Computed values

We ran DFT (r2SCAN) on Y2Rh5GaB2 (space group P4/mbm) and found that its mean Bader basin volume (Y) is 12.8 Å³, its mean Bader basin volume (Rh) is 17.2 Å³, its mean Bader basin volume (Ga) is 13.7 Å³ and its mean Bader basin volume (B) is 8.0 Å³.

When Sr<sub>2</sub>YbCu<sub>2</sub>O<sub>4</sub>Cl<sub>2</sub> (space group I4/mmm, No. 139) is calculated with r2SCAN+U, the electrons per atom (filled shells, O 2p) is 5.1, the band centre from the Fermi level (filled shells, O 2p) is -4.07 eV, the electrons per atom (filled shells, Cl 3p) is 5.7 and the band centre from the Fermi level (filled shells, Cl 3p) is -4.90 eV.

We ran DFT (r2SCAN) on PtAg<sub>5</sub>Zn<sub>6</sub> (space group Immm, No. 71) (remark: metallic, and in good metals electrons carry most of the heat) and found that its bulk over shear modulus is 4.04, its longitudinal sound speed is 3.85 km/s, its transverse sound speed is 1.66 km/s, its mean sound speed is 1.87 km/s, its Debye temperature is 225 K and its minimum lattice thermal conductivity is 0.65 W/(m K).

When CsYCuCl<sub>5</sub> (space group C2/c, No. 15) is calculated with r2SCAN+rVV10, the formation energy is -2.08 eV per atom.

We ran DFT (r2SCAN) on YAM (YAM) and found that its electron effective mass is 0.52 electron masses.

We ran DFT (r2SCAN) on Cs(H<sub>2</sub>SeO<sub>3</sub>)(HSeO<sub>3</sub>) (space group P1, No. 1) and found that its volume is 14.3 Å³ per atom.

We ran r2SCAN+U on AgBiCuF<sub>6</sub> (space group C2/c, No. 15) and found that its largest spin moment within a sphere is 0.79 μB.

We ran DFT (r2SCAN) on Li<sub>2</sub>Mg<sub>3</sub>Ir<sub>2</sub>Al (space group P-4m2, No. 115) and found that its formation energy is -0.48 eV per atom.

We ran DFT (r2SCAN) on MgRhPtAl (space group F-43m, No. 216) and found that its wavelength (dip in reflectance) is 430 nm and its reflectance (dip in reflectance) is 37 %.

When Sr<sub>2</sub>Pt (space group C2/m, No. 12) is calculated with r2SCAN+rVV10, the volume is 35.0 Å³ per atom.

We ran DFT (r2SCAN) on Ca3Pt2Ag (space group Cmmm) and found that its resistivity times mean free path along worst axis is 21.7 ×10⁻¹⁶ Ω m².

When Ba<sub>2</sub>LaRh (space group R3m, No. 160) is calculated with DFT (r2SCAN), the field gradient Vzz (La) is 2.79 ×10²¹ V/m², the field gradient's asymmetry (La) is 0.00, the quadrupole coupling size (La) is 13.9 MHz, the highest NQR line (La) is 2.98 MHz, the field gradient Vzz (Rh) is -3.68 ×10²¹ V/m² and the field gradient's asymmetry (Rh) is 0.00.